P3N5 (space group No. 58) by HSE06 → calculated minimum vertical gap between the valence and conduction bands 3.64 eV
BeNi2As2 (space group No. 160), no spin by r2SCAN+rVV10 → ΔEf -0.3 eV per atom
CdPb3TeSe3 (space group No. 221) by HSE06 → calculated E_gap 0.0 eV
MnSm2BaHPO2F2 (space group No. 160), (01-18)-oriented surface by r2SCAN → specific surface energy 0.8 J m⁻²
PuTh2La2 (space group No. 139) by r2SCAN+rVV10 → crystallographic density Dx 10.07 g cm⁻³, atomization energy per atom 4.94 eV per atom, density of states at the Fermi energy 1.23 per eV per atom
NbCu3O4 (space group No. 197) by r2SCAN → ΔEf -1.4 eV per atom
SmK3Sb2 (space group No. 72) by r2SCAN+rVV10 → crystallographic density Dx 3.35 g cm⁻³, decomposition energy ΔEd (compound minus competing phases) 53 meV/atom
CaLi5F7 (space group No. 63) by r2SCAN → crystallographic density Dx 2.84 g cm⁻³, decomposition energy ΔEd (compound minus competing phases) 30 meV/atom, atomization energy per atom 4.63 eV per atom